DFT results

Task: estimate the HSE result for Cs$_2$Rb$_3$KAt$_6$ (#8).
Answer: cell volume per atom 57.0 Å^3/atom